Simulation summary

formula; functional; remark; result
Co(10-10) (P6_3/mmc) covered by Fe2B(101) (I4/mcm); r2SCAN+rVV10; -; "work of separation 4.81 J/m²; shortest distance across 2.02 Å; contact potential -0.598 eV"
Al5C3N(0001) (P6_3/mmc) covered by TaN(10-10) (P-62m); r2SCAN+rVV10; -; "shortest distance across 1.98 Å; interface dipole 1.58 eV"
I41/amd SrCu2O2(100) on Pbca HfO2(010); r2SCAN+rVV10; -; "work of separation 1.65 J/m²; shortest distance across 1.85 Å"
WSe2(0001) (P6_3/mmc) covered by PtTe2(0001) (P-3m1); r2SCAN+rVV10; this method failed a lab check: work of separation; work of separation 0.300 J/m²